{"formula": "Mn3GeN4", "sg": "I-42m", "xc": "r2SCAN", "D_calc [g/cm3]": 5.32, "formation energy with respect to competing phases [meV per atom]": 108, "atomization energy per atom [eV atom⁻¹]": 4.48, "DOS(EF) [per eV per atom]": 0.25}
{"formula": "ScIrZn2", "sg": "Fm-3m", "xc": "r2SCAN", "D_calc [g/cm3]": 10.19, "atomization energy per atom [eV atom⁻¹]": 4.05, "DOS(EF) [per eV per atom]": 0.58}
{"formula": "Li2CuAl", "sg": "F-43m", "xc": "PBE", "D_calc [g/cm3]": 3.13, "formation energy with respect to competing phases [meV per atom]": -17, "atomization energy per atom [eV atom⁻¹]": 2.74, "DOS(EF) [per eV per atom]": 0.33}
{"formula": "SrPd5", "sg": "P6/mmm", "xc": "r2SCAN", "D_calc [g/cm3]": 9.24, "atomization energy per atom [eV atom⁻¹]": 4.10, "DOS(EF) [per eV per atom]": 0.87, "measured": "density 9.266 g/cm³ (Cu5Ca type)"}
{"formula": "Cs2Ni2As2O3(AsO4)2", "sg": "P1", "xc": "r2SCAN+U", "D_calc [g/cm3]": 4.21, "formation energy with respect to competing phases [meV per atom]": 18}
{"formula": "NbReO6", "sg": "C2/m", "case": "nonmagnetic calculation", "xc": "r2SCAN", "D_calc [g/cm3]": 4.79, "atomization energy per atom [eV atom⁻¹]": 6.03}
{"formula": "fluorite-type BaF2", "xc": "r2SCAN", "D_calc [g/cm3]": 4.90, "formation energy with respect to competing phases [meV per atom]": -847, "measured": "density 4.83 g/cm³ (fluorite)"}
{"formula": "Zn3SnO2N2", "sg": "Pm", "xc": "r2SCAN", "D_calc [g/cm3]": 6.11, "formation energy with respect to competing phases [meV per atom]": 49, "atomization energy per atom [eV atom⁻¹]": 3.68}
{"formula": "Ba2ZrO4", "sg": "I4/mmm", "xc": "r2SCAN+rVV10", "D_calc [g/cm3]": 6.04, "formation energy with respect to competing phases [meV per atom]": 27, "atomization energy per atom [eV atom⁻¹]": 6.54}
{"formula": "NaTlF2", "sg": "R-3m", "xc": "r2SCAN", "D_calc [g/cm3]": 6.77, "formation energy with respect to competing phases [meV per atom]": 72, "atomization energy per atom [eV atom⁻¹]": 3.57}
{"formula": "Ba2Pt3O8", "sg": "R-3m", "xc": "PBE", "D_calc [g/cm3]": 7.91, "atomization energy per atom [eV atom⁻¹]": 4.76}
{"formula": "ScC2O4Br3", "sg": "C2/m", "xc": "r2SCAN+rVV10", "D_calc [g/cm3]": 2.90, "formation energy with respect to competing phases [meV per atom]": 74, "atomization energy per atom [eV atom⁻¹]": 5.09}
{"formula": "Cs2RbOsO6", "sg": "Fmm2", "xc": "r2SCAN", "D_calc [g/cm3]": 5.36, "atomization energy per atom [eV atom⁻¹]": 4.15}
{"formula": "Pr2O3", "sg": "C2/c", "xc": "r2SCAN", "D_calc [g/cm3]": 6.58, "measured": "Pr2O3 (phase not stated): density 7077 kg/m³"}
{"formula": "HgVS2", "sg": "P2/c", "xc": "r2SCAN", "D_calc [g/cm3]": 6.19, "formation energy with respect to competing phases [meV per atom]": 56, "atomization energy per atom [eV atom⁻¹]": 3.55, "DOS(EF) [per eV per atom]": 0.30}
{"formula": "Co3Al2Si", "sg": "P-3m1", "xc": "r2SCAN", "D_calc [g/cm3]": 6.53, "formation energy with respect to competing phases [meV per atom]": 3, "atomization energy per atom [eV atom⁻¹]": 4.86, "DOS(EF) [per eV per atom]": 0.32}
{"formula": "Na2FeCrS4", "sg": "P2/c", "xc": "r2SCAN", "D_calc [g/cm3]": 3.24, "formation energy with respect to competing phases [meV per atom]": 39, "atomization energy per atom [eV atom⁻¹]": 3.81}
{"formula": "Be2As2O7", "sg": "Cmmm", "xc": "r2SCAN+rVV10", "D_calc [g/cm3]": 4.52, "formation energy with respect to competing phases [meV per atom]": 102, "atomization energy per atom [eV atom⁻¹]": 4.92}
{"formula": "Lu3O4Cl", "sg": "P4/mmm", "xc": "r2SCAN", "D_calc [g/cm3]": 8.11, "formation energy with respect to competing phases [meV per atom]": 233, "atomization energy per atom [eV atom⁻¹]": 6.61}
{"formula": "TmFeO3", "sg": "Pnma", "xc": "HSE06", "D_calc [g/cm3]": 8.30, "formation energy with respect to competing phases [meV per atom]": 10, "measured": "density 8.155 g/cm³ (single crystal, X-ray density, X-ray diffraction)"}
{"formula": "RbBi2F7", "sg": "P1", "xc": "r2SCAN+rVV10", "D_calc [g/cm3]": 6.21, "atomization energy per atom [eV atom⁻¹]": 3.94}
{"formula": "Rh3SeI7", "sg": "P3m1", "xc": "r2SCAN+rVV10", "D_calc [g/cm3]": 6.50, "formation energy with respect to competing phases [meV per atom]": 36, "atomization energy per atom [eV atom⁻¹]": 3.10}
{"formula": "Ag3Bi2O6Cl", "sg": "P-31m", "xc": "r2SCAN+rVV10", "D_calc [g/cm3]": 7.34, "formation energy with respect to competing phases [meV per atom]": 115, "atomization energy per atom [eV atom⁻¹]": 3.40, "DOS(EF) [per eV per atom]": 0.32}
{"formula": "LaPt6B4", "sg": "P6/mmm", "xc": "LDA", "D_calc [g/cm3]": 13.59, "DOS(EF) [per eV per atom]": 0.29}
{"formula": "CrV2O6", "sg": "P42nm", "xc": "r2SCAN+U", "D_calc [g/cm3]": 4.73, "formation energy with respect to competing phases [meV per atom]": 40}
{"formula": "Ba2ZnGa2Si", "sg": "P-6m2", "xc": "r2SCAN", "D_calc [g/cm3]": 5.06, "formation energy with respect to competing phases [meV per atom]": 0, "atomization energy per atom [eV atom⁻¹]": 3.17, "DOS(EF) [per eV per atom]": 0.26}
{"formula": "cubic CsPbF3", "sg": "Pm-3m", "xc": "r2SCAN", "D_calc [g/cm3]": 5.84, "formation energy with respect to competing phases [meV per atom]": 12, "atomization energy per atom [eV atom⁻¹]": 3.92, "measured": "density 6 g/cm³"}
{"formula": "KNaAu2S4", "sg": "P4/m", "xc": "r2SCAN", "D_calc [g/cm3]": 5.22, "atomization energy per atom [eV atom⁻¹]": 3.21}
{"formula": "KBF4", "sg": "P3121", "xc": "r2SCAN", "D_calc [g/cm3]": 2.29, "atomization energy per atom [eV atom⁻¹]": 4.99, "measured": "KBF4 (orthorhombic, Pnma): density 2.498 g/cm³"}
{"formula": "NaSrCu2F7", "sg": "C2/c", "xc": "r2SCAN", "D_calc [g/cm3]": 4.24, "formation energy with respect to competing phases [meV per atom]": 33, "atomization energy per atom [eV atom⁻¹]": 4.21}
{"formula": "InAlSnCl6", "sg": "Pna21", "xc": "r2SCAN", "D_calc [g/cm3]": 2.86, "formation energy with respect to competing phases [meV per atom]": 42, "atomization energy per atom [eV atom⁻¹]": 3.28}
{"formula": "Tl5Hf2F13", "sg": "P2/m", "xc": "PBE", "D_calc [g/cm3]": 6.16, "formation energy with respect to competing phases [meV per atom]": 31, "atomization energy per atom [eV atom⁻¹]": 4.68}